Simulation summary

Calculations on a neutral V_Si center (site 5 of 5) in Si4C (Imm2, no. 44) (supercell size: 30 atoms, chemical potential limit: C-rich) with MACE-MPA-0 (machine-learned potential) (remark: doubtful: it relaxed to a cell whose proportions differ from the given one's by over 8%) yield a defect formation energy of 1.06 eV. Calculations on a neutral V_C center (2-fold site) in PbC4O4 (I4_1/amd, no. 141) (36-site supercell, all Δμ = 0 relative to the elemental phases) with PBEsol yield a defect formation energy of 1.70 eV. With r²SCAN, we obtain for a K_Sr center (next to 5 F and 4 O) in Sr2MnO3F (P4/nmm, no. 129) (K doping level: 12.5%) (remark: not the ground state) a lattice constant a of 3.815 Å, a cell parameter along the c axis of 13.15 Å, a ⟨dNN⟩ (dopant site, 9-fold coordination) of 2.697 Å and a per-atom volume change ΔV/V0 of -0.999 %. With HSE06, we obtain for the (110) face of Pt2Ag3 (P4_2/m, no. 84) (thickness t = 8.9 Å) an electronic DOS in a window of about ±0.2 eV centered on the Fermi energy of 0.413 states/eV per atom. Calculations on an As_Ni center in L12 Ni3Si (1 out of 24) with OFR2 yield an electronic DOS in a window of about ±0.4 eV centered on the Fermi energy of 0.592 states/eV per atom. Calculations on Y6CSe3S2 (C2/m, no. 12) with PBEsol yield a formation energy of -1.81 eV/atom. With HSE06, we obtain for a thin (10-11)-oriented layer of SrZn2 (≈14 Å thick, Sr → Eu substitution at the outermost Sr sites) a magnetic moment of 1.09 μ_B/atom. Calculations on the (110) face of MgHgTe2 (I-42d, no. 122) (thickness t = 6.8 Å) with LDA yield an ionization potential (IP) of 5.50 eV. Calculations on RhNi3 (Pmmn, no. 59) with r²SCAN yield a lattice constant a of 4.106 Å, a lattice constant b of 5.082 Å, a cell parameter along the c axis of 4.407 Å, a volumetric mass density of 10.08 g/cc, a mean NN distance of 2.499 Å and a shortest interatomic distance of 2.487 Å. Calculations on the (11-20) face of LiTiTe2 (P-3m1, no. 164) (thickness t = 9.7 Å) with r²SCAN yield a magnetic moment of 0.15 μ_B/atom. Calculations on a neutral V_Pb center (site 1 of 2) in SrPb2Ti3O9 (Pm, no. 6) (30-site supercell, all Δμ = 0 relative to the elemental phases) with HSE06 (remark: doubtful: it includes the strain energy of another functional's geometry) yield a defect formation energy of 4.31 eV. With PBEsol, we obtain for a neutral Pd_Ni center (next to 3 Co and 9 Ni) in Co2PdNi6 (C2/m, no. 12) (36 atoms/cell) an electronic DOS in a window of about ±0.4 eV centered on the Fermi energy of 1.276 states/eV per atom, a spin polarization near EF of -66.79 %, a net magnetic moment of the simulation cell (spin only) of 30.16 Bohr magnetons and a maximum local spin moment of 1.810 Bohr magnetons. Calculations on Ca2Mg3Pd (R-3m) with WC yield a single-crystal elastic constant C33 of 81.65 GPa, a single-crystal elastic constant C44 of 24.19 GPa and a νH of 0.279. With optPBE-vdW, we obtain for Fr4RbBr5 (Immm, no. 71) (remark: doubtful: it includes the strain energy of another functional's geometry) a formation energy of -1.99 eV/atom. Calculations on a neutral La_i center in LaPd4Al (Cmmm, no. 65) (36 atoms/cell) with HISS yield an electronic DOS in a window of about ±0.4 eV centered on the Fermi energy of 0.346 states/eV per atom. Calculations on the (010) face of BaSr4O5 (C2/m, no. 12) (thickness t = 3.7 Å) with LDA yield an ionization potential (IP) of 3.01 eV. With LDA, we obtain for La2Ni4GaSi3 (P-4m2) an electronic DOS in a window of about ±0.4 eV centered on the Fermi energy of 0.708 states/eV per atom. Calculations on the (010) face of In2Ga3P2Sb3 (Cm, no. 8) (thickness t = 6.4 Å) with r²SCAN yield an ionization potential (IP) of 5.11 eV. With HSE06, we obtain for a thin (001)-oriented layer of SrCa4Au2 (slab thickness of about 8 Å, indexed in the ordered cell, Ca atoms nearest the surface replaced with Mg) a computed band-gap energy of 0.00 eV. Calculations on the (100) face of TiPd3 (I4/mmm, no. 139) (thickness t = 3.9 Å) with LDA yield a computed band-gap energy of 0.00 eV. With PBEsol, we obtain for a neutral V_Zr center in ZrTa2WC4 (I-4m2, no. 119) (32-site supercell, all Δμ = 0 relative to the elemental phases) a defect formation energy of 4.66 eV. With SevenNet-l3i5 (machine-learned potential), we obtain for Mg3Y3AgZn2 (P-62m) (remark: doubtful: it relaxed to a cell whose proportions differ from the given one's by over 8%) a single-crystal elastic constant C44 of 30.39 GPa, a νH of 0.384, a longitudinal wave speed cL in a polycrystal of 3.995 km s⁻¹, a transverse wave speed cT in a polycrystalline solid of 1.734 km s⁻¹ and an elastic-constant Debye temperature TD of 204.5 K. Calculations on an Y_La center (next to 2 As, 1 Sb and 3 Te) in La6Sb2AsTe3 (P-1, no. 2) (1 out of 18) with PBEsol yield a substitution energy of 0.37 eV. With HSE06, we obtain for the (001) face of Y2Se3 (Fddd, no. 70) (thickness t = 6.0 Å) a conduction band minimum below the vacuum level of 2.90 eV. With r²SCAN, we obtain for Ag5Cu (P-3m1, no. 164) an electronic DOS in a window of about ±0.4 eV centered on the Fermi energy of 0.242 states/eV per atom. Calculations on Si substituting for Al (site 1 of 4) in Al6As5Sb (Pmm2) (1 in 12) with r²SCAN yield a lattice constant a of 4.105 Å, a lattice constant b of 12.19 Å, a cell parameter along the c axis of 5.708 Å, a ⟨dNN⟩ (dopant site, 4-fold coordination) of 2.477 Å and a per-atom volume change ΔV/V0 of -0.341 %. With SOGGA, we obtain for a Br_Cl center in matlockite-type GdOCl (1 out of 8) a net magnetic moment of the simulation cell (spin only) of 56 Bohr magnetons and a maximum local spin moment of 6.783 Bohr magnetons. With r²SCAN+D3(BJ), we obtain for Se substituting for S (site 1 of 4) in WSnS2Te2 (P1) (1 in 8) a lattice constant a of 3.603 Å, a lattice constant b of 6.368 Å, a cell parameter along the c axis of 13.48 Å, a ⟨dNN⟩ (dopant site, 3-fold coordination) of 2.662 Å and a per-atom volume change ΔV/V0 of 0.886 %. Calculations on Mg5In (R32) with HSE06 yield a computed band-gap energy of 0.00 eV. Calculations on a neutral Zr_Ir center in CaZrIr2 (P4/mmm, no. 123) (32-site supercell, all Δμ = 0 relative to the elemental phases) with PET-OMat-S (machine-learned potential) yield a defect formation energy of 2.25 eV. With rMS-RPBEl, we obtain for Sn substituting for V in V2Cr3 (I4/mmm) (1 in 10) an electronic DOS in a window of about ±0.4 eV centered on the Fermi energy of 0.876 states/eV per atom. Calculations on Li2TeF6 (P-31m) with HSE06 yield a computed Eg (direct) of 5.594 eV and a directional harmonic mean hole mass ⟨1/mh*⟩⁻¹ of 1.358 m0.